Computed values

MgZnSe2 (space group P4/mmm, #123); PBEsol; elastic Debye temperature: 339.2 K
Co5B2 (space group C2/c, #15); r2SCAN; calculated band gap: 0.00 eV